{"compound": "HfTa3C4", "space_group": "Pm-3m", "system": "neutral hafnium-on-tantalum antisite (Hf_{Ta}), supercell of 32 atoms", "method": "r2SCAN", "mean outward shift of the defect site's first shell of neighbours [Å]": 0.023, "largest shift of a host atom [Å]": 0.025}
{"compound": "rhombohedral LaAlO3", "system": "(11-20)-oriented surface, film thickness 5.4 Å", "method": "r²SCAN+D4", "ionization potential [eV]": 5.93}
{"compound": "cerussite (PbCO3)", "system": "(010)-oriented surface, film thickness 5.2 Å", "method": "HSE06@PBE", "electron affinity [eV]": 2.39}
{"compound": "Fe", "space_group": "Fm-3m", "system": "(001) surface, 18.7 Å film", "method": "PBE", "remark": "doubtful: it includes the strain energy of another functional's geometry", "surface energy [J/m2]": 3.68, "experiment": "Fe (δ, Im-3m): mean surface energy = 2.08 J/m² (at the melting point)"}